Simulation summary

According to DFT-r2SCAN, LaRhIrGa₂ (I4̄m2) has a V_zz at the Ga nucleus of -2.68 ×10²¹ V/m², an asymmetry parameter of the electric field gradient at Ga of 0.53, a Ga NQCC (absolute value) of 11.1 MHz and a highest pure quadrupole resonance frequency of gallium of 5.80 MHz.